Simulation summary

cubic HfIr2Zn (space group Fm-3m), neutral Zn vacancy defect, 32-atom host supercell
functional: r²SCAN
remark: doubtful
mean density of states in a window of roughly ±0.4 eV centred on EF: 0.247 states/eV per atom

trigonal Pt2In3 (space group P-3m1), substitutional Pd on the Pt site, site fraction 1/18
functional: vdW-DF3-opt1
mean density of states in a window of roughly ±0.4 eV centred on EF: 0.253 states/eV per atom

Au4In3Sb (space group Pmm2), Hg substituting for Au (next to 2 Au, 3 In and 4 Sb), 25% Hg
functional: HSE12s+SOC
mean density of states in a window of roughly ±0.4 eV centred on EF: 0.318 states/eV per atom

tetragonal VPd2Zn (space group P4/mmm), neutral Pd-on-Zn antisite defect, 32-atom host supercell
functional: HSE12
mean density of states in a window of roughly ±0.4 eV centred on EF: 0.383 states/eV per atom